Q: What does r2SCAN+rVV10 on rev-vdW-DF2 geometries give for an ordered monolayer of the alkyne C10H18 (C-H* + R-C≡CH → C-CH=CHR*, R = octyl) on diamond(111) fully terminated by H, one H per top-layer C atom (remark: this kind of calculation missed its lab check)?
A: The grafting density giving the lowest per-molecule energy (of 3.65, 4.56 and 5.21) is 4.56 molecules/nm².